Calculated properties

oxygen adatom on a clean cobalt (0001) surface, θ = 1.19 nm⁻²; vdW-DF2 (remark: the same calculation in r2SCAN+rVV10 missed its lab check); adsorption energy (negative if bound): -5.32 eV; adsorption energy per half O2 molecule consumed, free O2 as reference: -2.62 eV